Bi2InO4F (010) surface [C2/m], 5.1 Å thick film by vdW-DF-cx => calculated Eg (direct) 1.490 eV
ScBiRu2O6 [R3], Al_Sc, 1/4 substitution by PBEsol => substitution energy 2.20 eV
CrIr3 (111) surface [Pm-3m], 6.5 Å thick film by mBEEF => electronic density of states near the Fermi level (within about 0.2 eV) 1.076 states/eV per atom, max. atomic spin moment ms 2.996 μ_B
Li2RhO2F [P-3m1], Vac_Rh^{0}, supercell of 54 atoms by r2SCAN => total spin moment ms of the cell 3 μ_B, max. atomic spin moment ms 0.261 μ_B
WPd2 (100) surface [Immm], 6.9 Å thick film by rMS-RPBEl => electronic density of states near the Fermi level (within about 0.2 eV) 0.918 states/eV per atom
Ba2La2CoTe2O12 [R-3] by PBEsol => incompressibility 107 GPa
14H-PbI2 [P3m1] by HISS => calculated electronic band gap 3.15 eV [observed: PbI2 (hexagonal, P-3m1): band gap = 2.3 eV (300 K, direct)]
LuTaO4 [P2_1/c], Vac_Lu^{0}, 48-atom simulation cell, with respect to the elemental phases by r2SCAN+rVV10 => formation energy 15.09 eV
Ta2WMo2 [Fmm2], Vac_Ta^{0} (next to 4 Mo and 4 Ta), supercell of 35 atoms by r2SCAN => electronic density of states near the Fermi level (within about 0.4 eV) 0.647 states/eV per atom
Sc4CSe3 [Cmmm], vanadium-on-Sc substitution (12-fold site), 1/16 substitution by r2SCAN+D3(BJ)-ATM => electronic density of states near the Fermi level (within about 0.4 eV) 0.343 states/eV per atom, spin polarization around the Fermi energy -0.17 %, total spin moment ms of the cell 1.901 μ_B, max. atomic spin moment ms 1.952 μ_B
IrCo6Ni5 [Cmmm], Pd_Co (next to 4 Co, 2 Ir and 6 Ni), 1/18 substitution by r2SCAN => electronic density of states near the Fermi level (within about 0.4 eV) 0.851 states/eV per atom, spin polarization around the Fermi energy -62.85 %, total spin moment ms of the cell 46.3 μ_B, max. atomic spin moment ms 2.058 μ_B
ZrGeSeTe3 [Cmc2_1], 2D form, 2-layer stack by HISS+SOC => electron affinity 3.77 eV